Calculated properties

- Hg5CdSe2Te4 [Cm], at 3 GPa: r2SCAN+D3(BJ) mean atomic volume 30.9 Å³/atom
- gamma-TiAl [P4/mmm]: DFT-PBEsol mean atomic volume 15.8 Å³/atom